DFT results

1. LuN2Sc [P3m1, #156]: DFT-PBEsol enthalpy of formation -1.98 eV/atom
2. Cd3S2Se [Cmc21, #36]: r2SCAN-L enthalpy of formation -0.76 eV/atom